Ta3VSe8 (P3m1, trigonal) | HSE06 | largest spin moment on one atom 1.252 μB